| Formula | Space group | Case | Functional | Remark | Result |
|---|---|---|---|---|---|
| indium selenide (InSe) | R3m | two-dimensional structure, 3-layer-thick film | DFT (LDA) | - | harmonic average of the effective mass of holes over crystal directions 1.442 m₀ |
| zirconium titanium tungsten nitride (ZrTiW2N2) | Amm2 | (010) slab, slab thickness = 14.1 Å | DFT-PBE | doubtful: the cells may differ in a second way, such as a distortion that only some of them made, so their differences needn't come from the stated change | density of states N(E) averaged over approximately EF ± 0.2 eV 0.644 states/eV per atom |